Simulation summary

| Formula | Space group | Functional | Volume per atom [A^3/atom] |
|---|---|---|---|
| ScNbFeSi₂ | C2/m | r2SCAN | 15 |
| Ba₇SrIr₂S₁₂ | R32 | r2SCAN | 27 |